Computed values

With r2SCAN, we obtain for Ca on In's site in bixbyite In2O3 (Ia-3) (C2-symmetric In site, charge -1) a distance between Ca and its 2 nearest O neighbours of 2.25 Å, a Ca–O stretching force constant for the 2 nearest O neighbors of 4.6 eV/Å², a d(Ca–O) for the 3rd–4th nearest O atoms of 2.33 Å, a Ca–O bond-stretching force constant k (3rd–4th closest O atoms) of 2.9 eV/Å², a 5th to 6th shortest Ca–O interatomic distance of 2.36 Å and a radial spring constant between calcium and the 5th to 6th closest oxygen atoms of 2.4 eV/Å².

With HSE06, we obtain for a Ca_In center in ZnInGaO₄ (#160) (ordered structure, -1 charge state) a distance between Ca and its 3 nearest O neighbours of 2.31 Å, a Ca–O stretching force constant for the 3 nearest O neighbors of 2.8 eV/Å², a 4th to 6th shortest Ca–O interatomic distance of 2.32 Å and a radial spring constant between calcium and the 4th to 6th closest oxygen atoms of 2.6 eV/Å².

Calculations on a Ca_Al center in alpha-Al₂O₃ (#167) (q = -1) with HSE06 yield a distance between Ca and its 3 nearest O neighbours of 2.06 Å, a Ca–O stretching force constant for the 3 nearest O neighbors of 12.2 eV/Å², a 4th to 6th shortest Ca–O interatomic distance of 2.28 Å and a radial spring constant between calcium and the 4th to 6th closest oxygen atoms of 3.5 eV/Å².